Computed values

formula & space group & system & functional & remark & surface-state fraction G$_{SS}$/G of the ballistic conductance (states over 75% localised within 5 Å of the surface) [%] \\
\hline
NiSi$_2$ & Fm$\bar{3}$m, #225 & freestanding 3.05 nm (110) film, 16 monolayers, 300 K, transport along [1$\bar{1}$0], projected onto atomic spheres & r2SCAN & - & 7 \\
WC & P$\bar{6}$m2, #187 & freestanding 4.12 nm (0001) film, conduction along [11$\bar{2}$0] at 300 K, decomposed by atomic-sphere projection, 29 layers of atoms, each face ending in tungsten & r2SCAN & - & 26 \\
MoP & P$\bar{6}$m2, #187 & freestanding 3.98 nm (0001) film, conduction along [11$\bar{2}$0] at 300 K, decomposed by atomic-sphere projection, 25 layers of atoms, each face ending in molybdenum & r2SCAN & - & 11 \\
CoSi$_2$ & Fm$\bar{3}$m, #225 & freestanding 4.91 nm (111) film, 48 atomic planes, both surfaces ending in Si 0.77 Å above the adjacent Co plane as cut, current in the [10$\bar{1}$] direction at 300 K, from atomic-sphere projections & r2SCAN & - & 4 \\
AlRu & Pm$\bar{3}$m, #221 & freestanding 2.95 nm (110) film, 14-atomic-layer slab, ordered F adsorption on the top side at 7.9 × 10¹⁴ atoms/cm², conduction along [001] at 300 K, site-projected within atomic spheres & r2SCAN & magnetic here, unlike the bulk, perhaps spuriously; functionals differ widely on its moments & 0.0 \\
TiN & Fm-3m & free-standing 2.99 nm thick (110) film, 20 atomic layers, 300 K, current along [1-10], by projection on atomic spheres & r2SCAN & - & 8 \\
Mo & Im$\bar{3}$m, #229 & freestanding 3 nm (111) film, 33 monolayers, 300 K, transport along [10$\bar{1}$], projected onto atomic spheres & r2SCAN & - & 4 \\
AlNi & Pm$\bar{3}$m, #221 & freestanding 3.04 nm (110) film, 15 monolayers, 300 K, transport along [001], projected onto atomic spheres & r2SCAN & - & 5 \\
Pt & Fm$\bar{3}$m, #225 & freestanding 3.05 nm (110) film, 22 monolayers, 300 K, transport along [1$\bar{1}$0], projected onto atomic spheres & PBEsol & - & 4 \\
Ru & P63/mmc & free-standing 3.05 nm thick (10-10) film, 26 atomic layers, both faces Ru-terminated and cut 0.78 Å above the next layer, 300 K, current along [1-210], by projection on atomic spheres & r2SCAN & magnetic here, unlike the bulk, perhaps spuriously; functionals differ widely on its moments & 7 \\